Computed values

## the reaction AlH2(acac)* → AlH(acac)* + H* on Ru(0001), acac: acetylacetonate
rev-vdW-DF2 results
remark: this method puts whole depositions too far uphill
energy of reaction with all species adsorbed separately: -0.02 eV

## silicon (100) surface (2×1) whose dimers each carry one hydrogen atom and one OH group, with all the groups on the same side of the row, Si atom (in a molecule with no bond to the surface; bonded to N and 3 C) of intact adsorbed SiMe3(NMe2), surface coverage 0.85 nm⁻²
HSE06 ΔSCF on r2SCAN+rVV10 geometries results
remark: not checked against measurements
EB(Si 2p3/2) − EB(Si 2p3/2, Si bonded to N and 3 C in SiMe3(NMe2) gas): -0.41 eV

## rhombohedral YOF (R-3m), Na on Y's site
DD-RSH-CAM results
remark: this charge state isn't settled
nearest-neighbour distance dNN of Na (neighbour: O), charge -2: 2.45 Å
Na off-site displacement, q = -2: 0.07 Å

## gaseous TiCl4(OH2)⁻, doublet, anion of: aquatetrachlorotitanium
ωB97X-D3(BJ) results
maximum Hirshfeld spin population ρs(Cl): 0.04
Hirshfeld spin population on the aqua ligand: 0.01

## the gas-phase dissociation MoCp(OMe)⁻ → MoCp + OCH3⁻
ωB97M-V//ωB97X-D3(BJ) results
remark: not checked against measurements
dissociation energy at 0 K: 3.79 eV

## shorted parallel-plate capacitor made of (0001)-oriented WZ Al0.75Sc0.25N and (111)-oriented, nitrogen-terminated ZrN electrodes, 8 cation planes thick, ordered alloy with zigzag chains of the rarer cation, rock-salt ZrN strained to fit the film, single domain, planes counted from the interface that the polarization points away from
r2SCAN+rVV10 results
remark: not checked against measurements; an electrode reconstructed; an interface reacted
out-of-plane polar off-centering of cations relative to anions in cation plane 7: 0.52 Å
out-of-plane polar off-centering of cations relative to anions in cation plane 8: 0.53 Å

## amorphous In-Ga-Zn oxide (In:Ga:Zn = 1:3:6), O atom (bonded to 1 Ga and 3 Zn at 1.87 to 2.25 Å), defect-free, quenched sample 3
LAK on r2SCAN geometries results
remark: such values missed their lab check; a learned potential made the glass
¹⁷O C_Q: -4.15 MHz

## the aqueous equilibrium [Ru(C2O4)(H2O)4]⁺ ⇌ [Ru(C2O4)(OH)(H2O)3] + H⁺, ligand, in any protonation state: oxalate
LC-ωPBE-D3(BJ)/SMD//B3LYP-D4 with no outer waters and a literature proton hydration energy results
remark: the same calculation in ωB97M-V/SMD missed its lab check; the method's mean absolute error on like measurements is 4.1 log units
−log₁₀ Ka (T = 25 °C): 1.2

## cubic yttrium oxide, Sb(Y) defect, Wyckoff 8a site, 6-fold coordinated by O, mean neighbour distance 2.28 Å
r2SCAN with HSE06 band edges results
remark: the host's gap may be too narrow
(+2/0) charge transition level above the VBM: 3.15 eV
(+2/0) charge transition level below the CBM: 2.51 eV
(0/−2) charge transition level above the VBM: 4.62 eV
(0/−2) charge transition level below the CBM: 1.04 eV

## Cu (Fm-3m), I trapped at a vacancy
PBEsol on rescaled r2SCAN geometries results
remark: not checked against measurements; the small cell strains the interstitial, raising its energy
log10 of the vacancy-to-host-atom ratio at which half of the iodine is trapped at 100 °C: -61.6
log10 of the vacancy-to-host-atom ratio at which half of the iodine is trapped at 400 °C: -33.6
log10 of the vacancy-to-host-atom ratio at which half of the iodine is trapped at 800 °C: -20.6

## gaseous RhO3, name: rhodium trioxide
ωB97X-D3(BJ) results
min. Rh-O distance (centre to ligand): 1.675 Å
center-to-ligand d_max(Rh–O): 1.707 Å
smallest O–Rh–O bond angle: 112 deg
maximum O–Rh–O valence angle: 124 deg

## *CH2C + *O → *CHC + *OH on Co(0001)
harmonic transition-state theory on r2SCAN+rVV10//rev-vdW-DF2 results
remark: the same calculation in rev-vdW-DF2 missed its lab check on barriers
log10(kf/s⁻¹) at 200 °C, per site at unit coverages: 2.0
log10(kf/s⁻¹) at 300 °C, per site at unit coverages: 3.9
log10(kf/s⁻¹) at 400 °C, per site at unit coverages: 5.3
base-10 logarithm of the per-site reverse rate constant in s⁻¹ at 300 °C and unit coverages: 1.0

## non-crystalline InGaZnO4 formed by cooling at 270 kelvin per picosecond, Ga atom (neighbours O at 1.79, 1.89, 1.94, 2.06 and 2.11 Å; nearest metal Ga at 2.97 Å; 2.51 Å from the defect) at interstitial H (charge +1; as a hydroxyl; nearest metals Ga at 2.5 Å, Ga at 2.6 Å, Ga at 2.7 Å, In at 2.8 Å and Zn at 2.8 Å)
HSE06 on r2SCAN geometries results
remark: such values missed their lab check; a learned potential made the glass; the sign means little, as η is near 1
⁷¹Ga NMR quadrupolar coupling parameter C_Q: 16.9 MHz
EFG asymmetry parameter η: 0.93

## hexagonal LuNi4B (P6/mmm)
RPBE results
remark: not checked against measurements
(ρ₀λ)_a, constant mean free path: 23.5 ×10⁻¹⁶ Ω m²
ρλ along the c axis at constant λ: 9.43 ×10⁻¹⁶ Ω m²
direction-averaged ρ₀λ product (constant mean free path approximation): 15.7 ×10⁻¹⁶ Ω m²

## the aqueous cleavage of the Si-O bond of Si(OH)F2-OSi(OH)3 (a cluster model of SiO2) by F⁻, 3 further explicit waters, etchant at 1 mol/L, associative path
LC-ωPBE-D3(BJ)/SMD//B3LYP-D4 results
remark: this method missed its lab check; the change with temperature is unreliable
log₁₀(k_TST/s⁻¹) per bond (80 °C, [etchant] = 1 M): 2.6

## IrF6 + AlI3 → IrF5 + AlFI3 reaction with all species adsorbed on Al/Ir-terminated IrAl(110)
rev-vdW-DF2 results
remark: this method puts whole depositions too far uphill; the surface itself rearranges; a bond is so stretched that an adsorbate may be little more than its pieces
energy of reaction with all species adsorbed separately: -2.99 eV